First-principles data

optB88-vdW//r2SCAN+rVV10 gives the reaction HfI4 → HfI3* + I* on bare (0001) face of ruthenium (1.01 nm² surface unit cell) (remark: r2SCAN+rVV10 missed its lab check on barriers; other bonds change too) an activation energy Ea referenced to the adsorbed state of 0.04 eV and a transition-state level, with the zero of energy at the separated reactants of -4.64 eV.
DD-PBE0 on HSE06 geometries gives an indium–oxygen divacancy (VIn–VO) in bixbyite indium(III) oxide (Ia3̄) (charge 0, spin 1/2, on the In site with 6 O at a mean 2.19 Å, about C1 symmetry, nucleus: In with 6 O at 2.05 to 2.28 Å, 2.28 Å from the atom with the most spin) (remark: this charge is never the stable one; the isotropic part lacks core polarization) an isotropic hyperfine coupling constant a_iso for ¹¹⁵In of -53.2 MHz and a ¹¹⁵In dipolar hyperfine coupling T (A∥ = A_iso + 2T) of -2.07 MHz.
r2SCAN+rVV10 + spin-orbit coupling gives W_S point defect in 1L Janus WSSe (2H), free-standing (remark: such values missed their lab check) a transition level ε(-1/0) measured from the VBM of 1.31 eV, a transition level ε(-1/0) measured down from the CBM of 0.27 eV and an ε(0/-1) − E_vac of -4.12 eV.
HSE06 predicts that a boron atom occupying a silicon lattice site adjacent to a phosphorus atom occupying a silicon lattice site (BSi–PSi) in beta-silicon nitride (charge +1, spin 1/2, about C1 symmetry, nucleus: N with 1 B at 1.71 Å and 2 Si at 1.82 Å, with the most spin) has a ¹⁴N Fermi contact hyperfine constant of 31.8 MHz, a ¹⁴N anisotropic hyperfine constant b (A∥ = a + 2b) of 36.3 MHz, a ¹⁴N nuclear quadrupole coupling constant of 3.20 MHz, an EFG asymmetry parameter η of 0.12, an atomic spin population (Voronoi partitioning) of 0.730 electrons and a Ns↑ − Ns↓ in the atom's PAW sphere of 0.021 electrons.
r2SCAN+rVV10 with HSE06 band edges gives a cobalt interstitial defect (Coᵢ) in orthorhombic GeAsSe (Pnna) (optimal growth conditions for doping, Co at -0.86 eV on a chemical-potential scale where the pure element is 0) (remark: a lower state may be missing; not checked against measurements) a formation energy (charge +2, Fermi level at VBM) of 0.20 eV, a formation energy (charge +1, Fermi level at VBM) of 0.77 eV, a formation energy (charge 0, Fermi level at VBM) of 2.39 eV, a formation energy (charge -1, Fermi level at VBM) of 4.15 eV and a formation energy for EF in the middle of the band gap of 1.91 eV.
RPA on r2SCAN's orbitals predicts that an added Cu atom in a-Al₃O₃N (charge state q = +1, arithmetic mean over cells) (remark: not checked against measurements; a learned potential made the glass; from 1 of 2 cells) has an Em − Em(r2SCAN) for migration 10 Å from the lowest site of 0.01 eV.
ωB97X-D3(BJ) predicts that the gas-phase reaction CH3C(O)OH + cyclo[OSiH2OSiH2OSiH2OSiH2] → CH3C(O)OSiH2OSiH2OSiH2OSiH2OH (second reactant: a molecular model of a siloxane ring of four Si; surface modeled: silica) has an entropy of the singlet transition state relative to the separated reactants at 298 K and 1 bar of -192.1 J/(mol K) and a ZPE(TS) − ΣZPE(isolated reactants) for the singlet path of 2.9 kJ/mol.
HSE06 on r2SCAN geometries predicts that an H atom (neighbours Zn at 1.70 Å (which has 3 O), Zn at 1.79 Å (4 O); nearest O at 2.73 and 2.92 Å) at an O vacancy holding one H (charge +1; as H on metal; the missing O was bonded to 4 Zn; nearest metals Zn at 1.9 Å, Zn at 2.1 Å, Zn at 2.4 Å, Zn at 2.8 Å and Zn at 2.9 Å) in amorphous oxide with a metal composition of In:Ga:Zn = 1:1:4 (remark: such values missed their lab check, which had only other elements; a learned potential made the glass) has a ²H quadrupole coupling constant C_Q of 0.039 MHz and an EFG asymmetry parameter η of 0.83.
r2SCAN+rVV10 predicts that a freestanding ZrO₂ membrane with (111) faces and 5 cation layers, derived from the polar oIII polymorph (Pca2_1) (unpassivated film, in-plane lattice biaxially strained by -1.5%, c is the polar axis) (remark: the same calculation in HSE06 missed its lab check; the k-mesh can miss a band edge) has an ionization energy (IE) from the bulk VBM at the face with positive polarization charge of 6.35 eV and an ionization energy (IE) from the bulk VBM at the face with negative polarization charge of 8.31 eV.
r2SCAN+rVV10 gives a substrate-free (2̄01) film of beta-Ga₂O₃ (C2/m) made up of 6 cationic layers (indexed using lattice parameters 12.2, 3.0 and 5.8 Å, 2×1 simulation cell, 1 H₂O per 45 Å² added to each of the two surfaces) (remark: the same calculation in HSE06 missed its lab check; sensitive to the arrangement of H; the k-mesh can miss a band edge) an IP (bulk VBM, average of both sides) of 7.79 eV.
PBEsol on r2SCAN geometries gives interstitial O (1.5 Å into the amorphous HfO2 from the electrode's outer plane; nearest its centre are O at 0.0 Å, Ti at 1.9 Å and Ti at 1.9 Å) in a stack of amorphous HfO₂ film with TiN(001) top and bottom electrodes and 5.2 × 10¹⁴ cm⁻² of extra oxygen (remark: atoms' shifts narrowly missed their lab check; one small model of the interface; the stack has a lower, rebuilt form; includes a wider rearrangement of the stack; atoms move off their sites) an initial-state ΔBE(Ti 2p) due to the defect (single atom, lower ΔBE of 2 site types 1.9 Å from defect center) of 0.17 eV, a defect-induced initial-state Ti 2p binding-energy shift for one atom 1.9 Å from the defect center (higher-valued of 2 site types at that distance) of 0.36 eV, a defect-induced initial-state Hf 4f CLS of a single atom at 2.1 Å from the centre of the defect of -0.10 eV, a defect-induced initial-state N 1s CLS of a single atom at 2.3 Å from the centre of the defect of -0.61 eV, an initial-state ΔBE(O 1s) due to the defect (single atom, lower ΔBE of 2 site types 2.4 Å from defect center) of -0.69 eV and a defect-induced initial-state O 1s binding-energy shift for one atom 2.4 Å from the defect center (higher-valued of 2 site types at that distance) of 0.32 eV.
LDA predicts that polar orthorhombic (Pca21) HfO₂ with Ta on 12.5% of the cation sites and N on 6.25% of the anion sites (zero stress, single Hf₂₈Ta₄O₆₀N₄ SQS, single domain, axis 1 ∥ long axis, axis 3 ∥ P (fluorite reference)) (remark: not checked against measurements) has a d33 piezoelectric coefficient of -1.7 pm/V, a d31 piezoelectric coefficient of -2.0 pm/V, a d32 piezoelectric coefficient of -1.8 pm/V, a d15 piezoelectric coefficient of -2.4 pm/V, a d24 piezoelectric coefficient of 7.8 pm/V and an effective d33,f of a film clamped by its substrate, along c of -2.96 pm/V.
r2SCAN ΔSCF on r2SCAN+rVV10 geometries gives a Cl atom (in Cl2Hf; bonded to Hf) of the adsorbed product of the step HfCl3* → HfCl2* + Cl* (earlier: HfCl4 dissociates at its bond to Cl) on clean monoclinic HfO₂(1̄11) surface (θ = 0.76 nm⁻²) (remark: its lab check passed, but had no case like this; the product may have lower forms) a Cl 2p3/2 binding energy (referenced to the vacuum level of the adsorbate-free surface, calibrated to one measured line) of 203.82 eV.
r2SCAN+rVV10 predicts that an inhibitor layer of imidazole (bound by imidazole → imidazole*) on amorphous SiO₂ surface with an OH density of 4.1 nm⁻² (in-plane cell area 1.45 nm², areal density of 0.7 molecules/nm²) (remark: one patch of a glass that a learned potential made; the slab has a lower form; this layer may not form) has a highest occupied Kohn-Sham eigenvalue of the slab, measured from the vacuum level of -6.59 eV and an E_CBM − E_vac of the slab of -2.01 eV.
ωB97M-V//ωB97X-D3(BJ) gives the gas-phase dissociation GaH2(OtBu)⁻ → GaH(OtBu) + H⁻ (remark: not checked against measurements) an E_diss at 0 K of 2.79 eV.
RPBE//r2SCAN+rVV10 predicts that the reaction Ir* + 2 HCl(g) + CO(g) → IrCl2(CO)(g) + H2(g) at the added Ir atom (originally bonded to 3 Ir) on Ir(111) surface with an adatom (surface unit cell of 1.59 nm²) (remark: not checked against measurements; its electronic state is in doubt) has an overall reaction energy per atom removed of -1.01 eV.